DFT results

When an O atom (bonded to 2 In and 1 Ga; 2.23 Å from the defect) at an O vacancy (charge +2; the missing O was bonded to 2 In, 1 Ga and 1 Zn; nearest metals Ga at 2.0 Å, Zn at 2.0 Å, In at 2.2 Å, In at 2.7 Å and In at 2.8 Å) in low-density a-InGaZnO₄ (ρ = 5.53 g/cm³) is calculated with r²SCAN (remark: such values missed their lab check; a learned potential made the glass), the ¹⁷O quadrupole coupling constant (C_Q) is 6.78 MHz and the η (EFG) is 0.16.